Within DFT (r2SCAN), hexagonal Ge₂Mn₃Pd₃Si (P-62m) (remark: doubtful: the cell and its end members may not have kept one structure) is found to have a ΔE_mix vs. P-62m MnPdGe and P-62m MnPdSi of -19.85 meV per atom.